- protolytic elimination of HF from RuHF$_4$ + H$_2$ to form RuH$_2$F$_3$ in the gas phase: ωB97X-D3(BJ) H-F distance (new bond in the second product) 0.93 Å, H-F Mayer bond order (new bond in the second product) 0.97
- product complex of the gas-phase protolysis RuOF4 + (CH3)3CNH2 → RuO((CH3)3CNH)F3 + HF, in the singlet electronic state: ωB97X-D3(BJ) H-F distance (bond that the reaction forms) 0.95 Å, H-F Mayer bond order (bond that the reaction forms) 0.88
- the transition state of the gas-phase protolysis IrF6 + (CH3)2NNH2 → Ir(CH3N(CH3)NH)F5 + HF, quartet path: ωB97X-D3(BJ) H-F distance (forming bond) 1.00 Å, H-F Mayer bond order (forming bond) 0.79
- transition state for the gas-phase protolysis reaction TiCl$_3$F + HCl → TiCl$_4$ + HF, reaction path with spin multiplicity 1: ωB97X-D3(BJ) H-F distance (forming bond) 1.17 Å, H-F Mayer bond order (forming bond) 0.42
- gas-phase formation of SiCl$_3$SiF$_3$ and HF from SiF$_4$ and SiHCl$_3$ by silylation: ωB97X-D3(BJ) H-F distance (new bond in the second product) 0.93 Å, H-F Mayer bond order (new bond in the second product) 0.97